Calculated properties

MoP (space group P-6m2), unsupported (0001) film with a thickness of 3.02 nm, made, 19 atomic layers, Mo-terminated on both sides, ordered F adlayer of 5.5 atoms/nm² on the top surface / RPBE on rescaled r2SCAN geometries (remark: this method missed its lab check on elements' work functions) / work function Φ averaged over both faces: 4.22 eV
an adlayer of NH on Rh(100), 1.16 nm² cell / rev-vdW-DF2 / work function at an adsorbate density of 0.9 nm⁻²: 5.14 eV / mean net charge per adsorbate from Bader analysis, coverage 0.9 per nm²: -0.57 e / work function at an adsorbate density of 3.4 nm⁻²: 4.47 eV / mean net charge per adsorbate from Bader analysis, coverage 3.4 per nm²: -0.59 e / work function at an adsorbate density of 5.2 nm⁻²: 3.98 eV / mean net charge per adsorbate from Bader analysis, coverage 5.2 per nm²: -0.59 e
Cl/Ir(100) with 0.9 Cl atoms nm⁻² adsorbed on the originally clean surface, 1.18 nm² supercell / r2SCAN+rVV10 (remark: this method missed its lab check on level shifts) / electron work function: 5.66 eV / work function change relative to the unmodified surface: -0.08 eV
TiAl (space group P4/mmm), freestanding [001]-oriented nanowire, 1.27 nm in diameter,, 4-atom-cell indexing, 32-atom axial period of stoichiometry Al16Ti16 / RPBE on rescaled r2SCAN geometries (remark: this method missed its lab check on elements' work functions) / Φ: 3.65 eV
adlayer of dmap on Al-terminated NiAl(100), 1.0 nm² cell, dmap: 1-dimethylamino-2-propoxide / rev-vdW-DF2 / work function at an adsorbate density of 1.0 nm⁻²: 2.85 eV / mean net charge per adsorbate from Bader analysis, coverage 1.0 per nm²: -1.10 e / work function at an adsorbate density of 2.0 nm⁻²: 2.06 eV / mean net charge per adsorbate from Bader analysis, coverage 2.0 per nm²: -1.14 e / work function at an adsorbate density of 3.0 nm⁻²: 2.33 eV / mean net charge per adsorbate from Bader analysis, coverage 3.0 per nm²: -1.01 e
isolated Hf atom on substrate-free 1T-TiS2 single layer with a cross-layer S vacancy pair on nearest-neighbour top and bottom sites, as adsorbed, periodic sheet model with 46 atoms / r2SCAN+rVV10 / adatom-side work function: 4.96 eV
Ni2Si (space group Pnma), free-standing 1.05 nm thick (001) film, 18 atomic layers, both faces Ni-terminated and cut 0.64 Å above the next Si layer / RPBE on rescaled r2SCAN geometries (remark: this method missed its lab check on elements' work functions) / Φ: 4.49 eV
an adlayer of AlCl on Al/Ru-terminated RuAl(110), 1.01 nm² cell / rev-vdW-DF2 (remark: at best metastable in rev-vdW-DF2; a forced packing, past saturation) / work function at an adsorbate density of 12.8 nm⁻²: 5.65 eV
Re (space group P6_3/mmc), unsupported (10-10) film with a thickness of 0.72 nm, made, 6-atomic-layer slab, Re-terminated on both sides with an unrelaxed first interlayer spacing of 0.80 Å / r2SCAN meta-GGA (remark: this method missed its lab check on elements' work functions) / Φ: 4.69 eV
NiSi (space group Pnma), unsupported (010) film with a thickness of 1.17 nm, made, slab of 7 atomic layers, ordered Cl adlayer (3.5 atoms/nm²) on the top surface / RPBE on rescaled r2SCAN geometries (remark: this method missed its lab check on elements' work functions) / work function Φ averaged over both faces: 4.83 eV
Os2Al3 (space group I4/mmm), freestanding [100]-oriented nanowire, 0.63 nm in diameter,, 7 atoms/cell, cell formula Al4Os3 / PBEsol on rescaled r2SCAN geometries (remark: this method missed its lab check on elements' work functions) / Φ: 4.11 eV
CuAl2 (space group I4/mcm), unsupported (101) film with a thickness of 1.12 nm, made, 18 atomic layers, Al termination top and bottom, bulk-truncated d12(Al–Cu) = 0.34 Å, ordered H adatoms (4.3 nm⁻²) on the top face only / RPBE on rescaled r2SCAN geometries (remark: this method missed its lab check on elements' work functions) / work function Φ averaged over both faces: 4.34 eV